Simulation summary

| Compound | Space group | System | Method | Energy relative to the unstrained structure [meV/atom] | ⟨σ_∥⟩ (tension positive) [GPa] |
|---|---|---|---|---|---|
| CsRbSn₂Br₆ (cesium rubidium tin bromide) | No. 123 | under biaxial strain of +3% in the (100) plane, other dimensions fixed | PET-OMat-S+D3(BJ) (machine-learned potential) | 11.39 | 1.424 |